{"formula": "Σ11(113) molybdenum grain boundary co-doped with carbon and sulfur at interstitial positions 1 and 3 respectively and with the host atom removed from its largest-volume site", "xc": "r²SCAN (on a learned potential's structure, coarse mesh)", "energy of segregation per defect [eV]": -1.15, "grain-boundary energy γGB [J/m2]": 1.98}
{"formula": "a Σ5(210) grain boundary in Rh with S in hole 1 and Si for its tight atom", "xc": "PET-MAD (a learned potential)", "energy of segregation per defect [eV]": -1.32, "grain-boundary energy γGB [J/m2]": -1.25, "excess free volume [Å]": 1.58}